{"compound": "Ag2Al5", "space_group": "R-3m", "system": "(11-20) surface, 7.2 Å film", "method": "DFT (PBEsol)", "work function Φ [eV]": 4.09}
{"compound": "WGeSi", "system": "(110)-oriented slab, ~9 Å thick, outermost Ge replaced by Ta", "method": "DFT (LDA)", "work function Φ [eV]": 5.04}
{"compound": "(001)-oriented beta-tin silicon surface", "system": "4.0-Å-thick slab", "method": "BLYP", "work function Φ [eV]": 3.67, "measured": "Si (Fd-3m): work function 4.85 eV (single crystal, (001) face, 2x1 reconstructed clean surface)"}
{"compound": "PdTe2", "space_group": "Pa-3", "system": "(001) surface, 13.5 Å film", "method": "DFT (PBE)", "remark": "doubtful: the k-mesh, or the interpolation on it, may be too coarse", "work function Φ [eV]": 4.54}